Simulation summary

With r2SCAN+rVV10, we obtain for Li₂HgSI₂ [Cmc2₁] an unsigned quadrupole coupling constant (QCC) of Hg of 616 MHz and a max. NQR freq. (Hg) of 308 MHz.